With r2SCANh, we obtain for Ga₂GeSi₂As₂Se₂ in P2₁ an electronic part of the relative permittivity (εel) of 9.75, a lowest optical phonon frequency ω_opt(Γ) of 72 cm-1 and a wavenumber of the highest vibrational mode at the Brillouin zone center with TO–LO splitting of 425 cm-1.